DFT results

crystal, symmetry, system, theory, calculated direct band gap [eV], observed
zinc-blende magnesium selenide, F-43m, "(1 1 0) facet, film 4.2 angstroms in thickness", HSE06@PBE, 4.101, "bulk MgSe (zincblende, F-43m): band gap 4.0 eV"
Al4GaP3As2, Imm2, "(1 0 0) facet, film 4.0 angstroms in thickness", PBE0@PBE, 3.523, -
GaAlN2, P3m1, "(11-20) surface, 9.5 Å film", HSE06@PBE, 3.477, -
AlGa2As3, P3m1, "(11-20) facet, film 4.1 angstroms in thickness", DFT (PBE), 1.793, -